Computed values

Task: estimate the DFT-r2SCAN result for a periodically ordered alloy containing 1 Mg_W per 16 W lattice sites in W (space group Im-3m) (charge-neutral W15Mg cell with Pm-3m symmetry).
Answer: mean a-axis lattice parameter in terms of the host cell 3.168 Å

Q: What does DFT-PBEsol give for a periodically ordered alloy containing 1 Sc_Cu per 16 Cu lattice sites in Cu (space group Fm-3m) (charge-neutral Cu15Sc supercell (Im-3m))?
A: The mean a-axis lattice parameter in terms of the host cell is 3.621 Å.

Q: What does DFT-r2SCAN give for a periodically ordered alloy containing 1 Sc_Mo per 16 Mo lattice sites in Mo (space group Im-3m) (charge-neutral Mo15Sc cell with Pm-3m symmetry)?
A: The mean a-axis lattice parameter in terms of the host cell is 3.163 Å.

Q: What does DFT-r2SCAN give for a periodically ordered alloy containing 1 In_Ru per 16 Ru lattice sites in Ru (space group P63/mmc) (modeled as electrically neutral Ru15In in a P-6m2 cell)?
A: The mean a-axis lattice parameter in terms of the host cell is 2.725 Å and the mean c lattice constant per host cell is 4.313 Å.

Q: What does DFT-r2SCAN give for a periodically ordered alloy containing 1 P_Ge per 16 Ge lattice sites in Ge (space group Fd-3m) (modeled as electrically neutral Ge15P in a F-43m cell)?
A: The mean a-axis lattice parameter in terms of the host cell is 5.682 Å.

Q: What does DFT-r2SCAN give for an ordered alloy with Mn on 1 of 8 Ti sites in TiN (space group Fm-3m) (neutral Ti7MnN8 cell of symmetry Fm-3m)?
A: The mean a-axis lattice parameter in terms of the host cell is 4.245 Å and the atomic magnetic moment of manganese is 3.93 μ_B.